Calculations on triangular Ru islands of 15 atoms on the (0001) surface of hexagonal ruthenium metal (Ru) in P6₃/mmc, no. 194 (unreconstructed, one layer high on the crystal's own sites, 6×6 cell, one bounded by A steps (square microfacets) and one by B steps (triangular microfacets)) with DFT-PBEsol (remark: not checked against measurements; includes the corners and the periodic images) yield an energy of the A-step island minus the B-step island's of 1654 meV and an energy of the A-step island minus the B-step island's (per atomic spacing of perimeter) of 100.6 meV.